1. MoP(0001)/ZnGa2Se4(100) junction: r2SCAN+rVV10 shortest interatomic distance across the interface 2.46 Å, interface dipole -1.48 eV